First-principles data

[r2SCAN] Pb6S3Se2Te (P3m1, no. 156) (remark: without LO-TO splitting): highest zone-center phonon = 226 cm-1
[MACE-MPA-0 (machine-learned potential)] FeRhAl2 (P4/mmm) (remark: without LO-TO splitting): highest zone-center phonon = 331 cm-1
[r²SCAN+D3(BJ)] Au2BrI (P-421m), -1% uniaxial strain along [110] (remark: without LO-TO splitting): highest zone-center phonon = 227 cm-1
[r2SCAN] NbIr2Al (Fm-3m) (remark: without LO-TO splitting): highest zone-center phonon = 271 cm-1
[SevenNet-l3i5+D3(BJ) (machine-learned potential)] AgCd2InS4 (I-42m, no. 121), under 3 GPa pressure (remark: without LO-TO splitting): highest zone-center phonon = 323 cm-1
[PET-MAD-S 1.6+D3(BJ) (machine-learned potential)] InGa3Se4Te2 (Cm, no. 8) (remark: without LO-TO splitting): highest zone-center phonon = 278 cm-1
[r2SCAN] ZrO2 (C2/m) (remark: without LO-TO splitting): highest zone-center phonon = 769 cm-1 [experiment: ZrO2 (monoclinic, P21/c): highest zone-centre phonon = 757 cm⁻¹ (highest Raman-active mode, Raman spectroscopy)]
[PET-MAD-S 1.6 (machine-learned potential)] Si2CN4 (Aea2, no. 41), +2.4% [100] uniaxial strain (remark: without LO-TO splitting): highest zone-center phonon = 2265 cm-1
[SevenNet-l3i5 (machine-learned potential)] NbCoNiAl (F-43m, no. 216), +1% [111] uniaxial strain (remark: without LO-TO splitting): highest zone-center phonon = 256 cm-1
[r2SCAN] PdCo3Si4 (R3, no. 146) (remark: without LO-TO splitting): highest zone-center phonon = 413 cm-1
[PBEsol] Na4Ag2PSb (Amm2, no. 38) (remark: without LO-TO splitting): highest zone-center phonon = 306 cm-1
[EAM (force field)] Ni2Cu2Al (I4/mmm, no. 139), under biaxial strain of +2% in the (001) plane, other dimensions fixed (remark: without LO-TO splitting): highest zone-center phonon = 262 cm-1